Simulation summary

PBEsol run on Hf3RhS6 (R-3, No. 148) finished: K0 = 82 GPa
rVV10 run on TaWS2Te2 (P-6m2, No. 187) finished: K0 = 47 GPa
PET-MAD-S 1.6 (machine-learned potential) run on C3Sn3Si2 (Cm) finished: K0 = 121 GPa
SevenNet-l3i5+D3(BJ) (machine-learned potential) run on YSc4Al3N8 (R3m, No. 160) finished: K0 = 211 GPa
HSE06 run on Ir4Bi3AsS4 (R3, No. 146) finished: K0 = 151 GPa
PET-OMat-S (machine-learned potential) run on Hg2MgZn7Se2Te8 (Cm, No. 8) finished: K0 = 40 GPa
PBEsol run on Ca3Ni2Ga4 (C2/m, No. 12) finished: K0 = 58 GPa
PBEsol run on Ti2TaGe (P4/mmm, No. 123) finished: K0 = 153 GPa
BEEF-vdW run on Mg2CdHgSe4 (I-42m) finished: K0 = 42 GPa
SevenNet-0 (machine-learned potential) run on NiCu4Al2 (Cm) finished: K0 = 130 GPa
PET-OMat-S (machine-learned potential) run on Ta2WO6 (P42/mnm, No. 136) (remark: doubtful: it relaxed to a cell whose proportions differ from the given one's by over 8%) finished: K0 = 208 GPa
SevenNet-l3i5 (machine-learned potential) run on Mn6Sn2CN (C2/m, No. 12) finished: K0 = 177 GPa
PBEsol run on NaMgCuF6 (P312, No. 149) finished: K0 = 42 GPa
PET-OMAD-S (machine-learned potential) run on BaSrAu3 (Amm2) finished: K0 = 43 GPa
PBEsol run on ordered In0.6Ga0.4As (C2, No. 5) finished: K0 = 60 GPa
PBEsol run on ordered PuSb0.25P0.75 (Pm-3m, No. 221) finished: K0 = 82 GPa